Computed values

Calculations on K2ZnCr2O8·2H2O (#15) with DFT-r2SCAN yield a C44 of 16.9 GPa, a C55 of 19.0 GPa, a C66 of 22.2 GPa, a C15 of -3.0 GPa, a C25 of -8.7 GPa and a C35 of -4.6 GPa. Calculations on Ni2PdAsTe (#11) with DFT-r2SCAN yield a C11 of 150 GPa, a C12 of 66.4 GPa, a C13 of 51.2 GPa, a C22 of 116 GPa, a C23 of 42.2 GPa and a C33 of 120 GPa. Calculations on C8H13I2NO (#4) with r²SCAN+rVV10 yield a C44 of 1.5 GPa, a C55 of 9.0 GPa, a C66 of 4.7 GPa, a C15 of 3.9 GPa, a C25 of 0.4 GPa and a C35 of 0.8 GPa. Calculations on Hf2Fe3Si4 (#64) with DFT-r2SCAN yield a C44 of 97.9 GPa, a C55 of 128 GPa and a C66 of 57.0 GPa. Calculations on FeAuO3 (C2/m) with r²SCAN+U yield a C46 of 14.2 GPa. With DFT-r2SCAN, we obtain for Nb2V3As2 (#12) a C44 of 103 GPa, a C55 of 63.3 GPa, a C66 of 118 GPa, a C15 of -10.6 GPa, a C25 of 25.2 GPa and a C35 of -6.2 GPa. Calculations on Pd4AuSb (#12) with DFT-r2SCAN yield a C11 of 229 GPa, a C12 of 152 GPa, a C13 of 124 GPa, a C22 of 187 GPa, a C23 of 154 GPa and a C33 of 195 GPa. With r²SCAN+rVV10, we obtain for CH4N3Rb (#62) a C44 of 6.7 GPa, a C55 of 23.0 GPa and a C66 of 12.7 GPa. With DFT-r2SCAN, we obtain for CaMg8Ga4 (#139) a C11 of 92.0 GPa, a C12 of 25.0 GPa, a C13 of 25.7 GPa, a C33 of 88.0 GPa, a C44 of 18.7 GPa and a C66 of 34.5 GPa. With DFT-r2SCAN, we obtain for Pd8InBi2 (Immm) a C44 of 47.6 GPa, a C55 of 52.2 GPa and a C66 of 52.5 GPa. With r²SCAN+rVV10, we obtain for Ba2HfSe2S2 (#139) a C11 of 131 GPa, a C12 of 32.1 GPa, a C13 of 27.0 GPa, a C33 of 108 GPa, a C44 of 20.8 GPa and a C66 of 34.2 GPa. Calculations on Cs2NaInBi2 (#72) with r²SCAN+rVV10 yield a C44 of 3.6 GPa, a C55 of 12.9 GPa and a C66 of 4.0 GPa. Calculations on CrV2Te3Se (#8) with DFT-r2SCAN yield a C44 of 45.0 GPa, a C55 of 36.3 GPa, a C66 of 35.7 GPa, a C15 of -11.5 GPa, a C25 of 9.5 GPa and a C35 of 10.0 GPa. Calculations on ScAuZn4 (#191) with DFT-r2SCAN yield a C11 of 191 GPa, a C12 of 71.3 GPa, a C13 of 62.1 GPa, a C33 of 160 GPa and a C44 of 24.5 GPa. Calculations on GaAlS3 (#36) with r²SCAN+rVV10 yield a C44 of 7.5 GPa, a C55 of 45.6 GPa and a C66 of 16.8 GPa. With DFT-r2SCAN, we obtain for ZrNb2Sn (#63) a C11 of 165 GPa, a C12 of 108 GPa, a C13 of 149 GPa, a C22 of 230 GPa, a C23 of 96.0 GPa and a C33 of 157 GPa. Calculations on Ta6NbMo5 (Cmmm) with DFT-r2SCAN yield a C11 of 305 GPa, a C12 of 213 GPa, a C13 of 165 GPa, a C22 of 312 GPa, a C23 of 168 GPa and a C33 of 349 GPa. With r²SCAN+rVV10, we obtain for Cs2SnTe4 (Pnma) a C44 of 7.6 GPa, a C55 of 9.5 GPa and a C66 of 10.9 GPa. Calculations on La2Fe2C3 (#12) with DFT-r2SCAN yield a C11 of 183 GPa, a C12 of 36.3 GPa, a C13 of 61.3 GPa, a C22 of 196 GPa, a C23 of 84.2 GPa and a C33 of 184 GPa. Calculations on SrCuInSe3 (P21/m) with r²SCAN+rVV10 yield a C44 of 25.6 GPa, a C55 of 28.1 GPa, a C66 of 34.4 GPa, a C15 of -1.2 GPa, a C25 of 0.7 GPa and a C35 of 3.2 GPa. Calculations on C3H10CuO8 (#2) with r²SCAN+rVV10 yield a C44 of 16.3 GPa, a C55 of 11.8 GPa, a C66 of 12.5 GPa, a C14 of -3.8 GPa, a C15 of 8.4 GPa and a C16 of -11.8 GPa. Calculations on double perovskite Ca2FeSbO6 with r²SCAN+U yield a C46 of 3.0 GPa. Calculations on Cu3In2GaSe6 (#5) with DFT-r2SCAN yield a C44 of 36.3 GPa, a C55 of 15.7 GPa, a C66 of 36.2 GPa, a C15 of -0.3 GPa, a C25 of 0.0 GPa and a C35 of 0.3 GPa. With DFT-r2SCAN, we obtain for Ba3Rh(CN)3 (#176) a C11 of 90.5 GPa, a C12 of 49.8 GPa, a C13 of 20.4 GPa, a C33 of 110 GPa and a C44 of 15.4 GPa.